With DD-PBE0 on HSE06 geometries, we obtain for a B vacancy paired with substitutional C on the B site in zinc-blende BN (charge -1, spin 1/2, about Cs symmetry, nucleus: B with 4 N at 1.52 to 1.59 Å, 1.52 Å from the atom with the most spin, mean of 2 alike) an isotropic ¹¹B hyperfine coupling constant of -18.0 MHz, a ¹¹B anisotropic hyperfine constant b (A∥ = a + 2b) of 2.97 MHz, an e²qQ/h for ¹¹B of 0.48 MHz and a spin-up minus spin-down electron count in the atom's Voronoi cell of -0.005 electrons.
Calculations on a native Ga interstitial paired with substitutional B on the Ga site in GaN (charge 0, spin 1/2, about Cs symmetry, nucleus: B with 1 N at 1.32 Å and 2 Ga at 2.00 to 2.02 Å, part of the defect, 1.32 Å from the atom with the most spin) with r²SCAN on HSE06 geometries (remark: in a test radical the isotropic part was over 25% off the all-electron value) yield an isotropic ¹¹B hyperfine coupling constant of -15.5 MHz and a ¹¹B anisotropic hyperfine constant b (A∥ = a + 2b) of 16.8 MHz.